DFT results

## Si: the Si(001) surface with 1 As, 1 P and 3 H added, structure 93a416
PBEsol results
energy change from the start: -3.85 eV